Simulation summary

* As₂Ga₅In₂Sb₅ (space group Cm), -1% biaxial strain in the (100) plane: DFT-PBEsol strain energy Es 1.963 meV per atom, avg. in-plane stress (+ = tension) -1.054 GPa
* HgZnO2 (space group Cmmm), +2.4% uniaxial strain along [100]: DFT-PBE strain energy Es 1.732 meV per atom, uniaxial stress σ (positive in tension) 1.560 GPa
* ZrTaCN (space group R3m), +4.5% biaxial strain in the (0001) plane, other dimensions held: PET-OMat-S (machine-learned potential) strain energy Es 84.12 meV per atom, avg. in-plane stress (+ = tension) 23.16 GPa
* trigonal tellurium, +2.4% biaxial strain in the (0001) plane: PBE+D3(BJ) strain energy Es 4.234 meV per atom, avg. in-plane stress (+ = tension) 0.862 GPa
* titanium orthosilicate (TiSiO₄) (space group Cmmm), +1.5% biaxial strain in the (001) plane: vdW-DF-cx strain energy Es 5.582 meV per atom, avg. in-plane stress (+ = tension) 6.265 GPa
* NiAs-type molybdenum mononitride, +0.75% uniaxial strain along [0001]: DFT-PBEsol (remark: doubtful) strain energy Es 1.008 meV per atom
* Al₂CuTi (space group Imm2), +1.5% uniaxial strain along [010]: EAM (force field) (remark: doubtful: it relaxed to a cell whose proportions differ from the given one's by over 8%) strain energy Es 1.290 meV per atom, uniaxial stress σ (positive in tension) 1.737 GPa
* Co₃Rh (space group Cmmm), +1.6% biaxial strain in the (010) plane, other dimensions held: DFT-PBE (remark: doubtful) strain energy Es 8.090 meV per atom
* GaIn₃N₄ (space group Pm), +2% biaxial strain in the (001) plane: DFT-PBE strain energy Es 8.134 meV per atom, avg. in-plane stress (+ = tension) 4.425 GPa
* CdCuO₂ (space group R3m), -0.5% uniaxial strain along [0001]: MACE-MPA-0 (machine-learned potential) strain energy Es 0.138 meV per atom, uniaxial stress σ (positive in tension) -0.630 GPa
* C₅Ta₄ (space group I4/m), -2% biaxial strain in the (001) plane: SevenNet-l3i5 (machine-learned potential) strain energy Es 18.00 meV per atom, avg. in-plane stress (+ = tension) -12.35 GPa
* PbSnSTe (space group Pmm2), +1% biaxial strain in the (001) plane: DFT-PBE strain energy Es 1.545 meV per atom, avg. in-plane stress (+ = tension) 0.751 GPa
* GeSi₆Sn (space group Pm), +1.5% uniaxial strain along [010]: DFT-PBEsol strain energy Es 2.015 meV per atom, uniaxial stress σ (positive in tension) 1.950 GPa
* Au2Pb (space group Fd-3m), +2% biaxial strain in the (001) plane, other dimensions held: DFT-PBEsol (remark: doubtful) strain energy Es 11.31 meV per atom
* Se (space group P3121), +1.2% shear strain between [0001] and [11-20]: PBE+D3(BJ) strain energy Es 0.438 meV per atom, stress in shear 0.448 GPa
* Mg₄O₇Zn₃ (space group R3̄m), +2.25% uniaxial strain along [0001]: MACE-MPA-0 (machine-learned potential) strain energy Es 4.148 meV per atom, uniaxial stress σ (positive in tension) 6.011 GPa
* Mg2InGa3O8 (space group R-3m), +0.8% biaxial strain in the (0001) plane: DFT-PBEsol strain energy Es 1.256 meV per atom, avg. in-plane stress (+ = tension) 2.544 GPa
* TiSTe, sheet, +2% uniaxial strain along a shortest lattice vector: BLYP strain energy Es 2.707 meV per atom, uniaxial stress (tension positive) 1.053 N/m
* AsBa₂Br₂Cs (space group P6̄m2), +0.75% biaxial strain in the (0001) plane: DFT-PBEsol strain energy Es 0.606 meV per atom, avg. in-plane stress (+ = tension) 0.350 GPa
* MnP-type platinum silicide, +2.4% biaxial strain in the (001) plane, other dimensions held: MACE-MPA-0 (machine-learned potential) strain energy Es 20.07 meV per atom, avg. in-plane stress (+ = tension) 8.156 GPa
* TaSbO5 (space group Pm), +2.4% uniaxial strain along [010]: DFT-PBE strain energy Es 13.37 meV per atom, uniaxial stress σ (positive in tension) 13.06 GPa
* MnP-type nickel monosilicide (space group Pnma), +0.5% biaxial strain in the (001) plane: MACE-MPA-0 (machine-learned potential) strain energy Es 0.473 meV per atom, avg. in-plane stress (+ = tension) 1.244 GPa
* hcp lutetium, -2.25% uniaxial strain along [0001]: PET-OMAD-S (machine-learned potential) strain energy Es 3.923 meV per atom, uniaxial stress σ (positive in tension) -2.063 GPa
* NbNO (space group I41md), +1.5% biaxial strain in the (001) plane: AM05 strain energy Es 6.759 meV per atom, avg. in-plane stress (+ = tension) 5.424 GPa
* AlLaSi (space group I4₁md), +2.4% biaxial strain in the (001) plane: SevenNet-0 (machine-learned potential) strain energy Es 8.116 meV per atom, avg. in-plane stress (+ = tension) 2.257 GPa
* Ge₉Si₃Sn₄ (space group Cm), -3% biaxial strain in the (100) plane, other dimensions held: TPSS strain energy Es 22.27 meV per atom, avg. in-plane stress (+ = tension) -4.967 GPa
* CoCuNb (space group Imma), +2.4% uniaxial strain along [001], other dimensions held: PET-OMat-S (machine-learned potential) strain energy Es 5.845 meV per atom, uniaxial stress σ (positive in tension) 5.699 GPa
* scandium aluminate (ScAlO₃) (space group R32), +2% uniaxial strain along [0001], other dimensions held: rigid-ion Morse (force field) strain energy Es 4.620 meV per atom, uniaxial stress σ (positive in tension) 7.273 GPa
* Ge₃N₁₆Si₉ (space group P1), -1.5% biaxial strain in the (100) plane, other dimensions held: GFN1-xTB (tight binding) strain energy Es 6.461 meV per atom, avg. in-plane stress (+ = tension) -6.018 GPa
* NZr₃ (space group R3̄c), -0.75% biaxial strain in the (0001) plane: PBE+rVV10L (remark: doubtful: it includes the strain energy of another functional's geometry) strain energy Es 4.837 meV per atom
* InGa2AlO6 (space group Cm), +0.75% biaxial strain in the (010) plane: SevenNet-l3i5 (machine-learned potential) strain energy Es 1.180 meV per atom, avg. in-plane stress (+ = tension) 2.166 GPa
* hafnium indium carbide MAX phase, +3% biaxial strain in the (0001) plane: DFT-PBE (remark: doubtful) strain energy Es 29.19 meV per atom